Computed values

Task: estimate the HISS result for the (100) facet of Zr-In-Al compound ZrIn2Al (I4/mmm, #139) (8.2 Å film) (remark: doubtful: it includes the strain energy of another functional's geometry).
Answer: specific surface energy 1.5 J/m^2

Task: estimate the BEEF-vdW result for Cu incorporated on the Ni sublattice in ordered Hf0.5Ti0.5Ni2 (F-43m, #216) (1 in 16).
Answer: average DOS within approximately ±0.4 eV of the Fermi level 1.179 states/eV per atom

Task: estimate the DFT (PBEsol) result for the (11-20) surface of Ba2PtCu (R3m) (8.9 Å film).
Answer: E_vac − EF 2.6 eV

Task: estimate the DFT (PBEsol) result for the (100) facet of Mg-In-Ga compound MgIn2Ga2 (P4/mbm, #127) (7.2 Å film).
Answer: E_vac − EF 4.0 eV

Q: What does DFT (PBEsol) give for the neutral Ru vacancy (next to 6 Ru, 6 Ti and 2 Zn) in Ti-Ru-Zn compound Ti5Ru6Zn (Immm, #71) (24-atom cell)?
A: The average DOS within approximately ±0.4 eV of the Fermi level is 0.514 states/eV per atom.

Q: What does DFT (r2SCAN) give for the (0001) surface of Pd3AuBi6Sb2 (R-3) (11.9 Å film)?
A: The mean NN distance is 2.779 Å, the geometric slab thickness excluding atomic radii is 10.67 Å and the minimum interatomic distance is 2.736 Å.

Q: What does DFT (LDA) give for Sc2AsPO6 (R3m, #160)?
A: The formation energy per atom is -2.8 eV atom⁻¹.

Task: estimate the hybrid DFT (HSE06) result for a neutral Co-on-Zn antisite (12-fold site) in Hf-Co-Zn compound HfCo4Zn8 (C2/m, #12) (26-atom cell, from the pure elements) (remark: doubtful: it includes the strain energy of another functional's geometry).
Answer: defect formation enthalpy ΔHf -0.5 eV

Q: What does hybrid DFT (HSE06) give for the (10-10) facet of Sc-Ag-Zn compound ScAg3Zn2 (P63/mmc, #194) (3.9 Å film) (remark: doubtful)?
A: The average DOS within approximately ±0.2 eV of the Fermi level is 0.489 states/eV per atom.

Q: What does EV93 give for ordered Ba0.25Ca0.75Se (P4/mmm, #123)?
A: The hole effective mass (harmonic mean over directions) is 0.487 mₑ.

Task: estimate the MACE-MPA-0 (machine-learned potential) result for Cu4Cd2HfSnS8 (Amm2, #38).
Answer: S-wave velocity of the polycrystalline material 2.001 km s⁻¹ and Debye temperature from elastic constants 240.2 K

Task: estimate the DFT (PBEsol) result for the (010) facet of rubidium potassium platinum oxide (RbKPt2O4) (Amm2, #38) (9.5 Å film).
Answer: specific surface energy 0.2 J/m^2